Computed values

With rev-vdW-DF2, we obtain for the reaction Ir(hfac)(CO)2* + H* → Ir(CO)2* + Hhfac* on Ir(100) (Hhfac: hexafluoroacetylacetone (enol), hfac: hexafluoroacetylacetonate) (remark: the saddle is only one stage's, and another may be higher; the barrier may be too low, as DFT didn't follow the whole path; DFT didn't follow the whole path) a Ir-O distance in the transition state (breaking bond) of 3.22 Å, a O-H distance in the transition state (forming bond) of 0.98 Å, a magnitude of the transition state's imaginary frequency (rigid slab) of 16 cm-1, a net Bader charge on the adsorbate in the transition state of -0.68 e and a zero-point correction to the forward barrier of 0.09 eV.